GGA-PBEsol predicts that a neutral Cd-on-Zn antisite defect (site 1 of 2) in Zn2Cd2MgS5 in Cm, #8 (30-atom cell) has a mean radial displacement of the defect's first coordination shell (positive outward) of 0.153 Å and a largest displacement of a host atom of 0.174 Å.